Calculated properties

crystal & space group & theory & εs \\
\hline
hafnium trisulphide & P21/m & r2SCAN and r2SCAN+rVV10 & 10.0 \\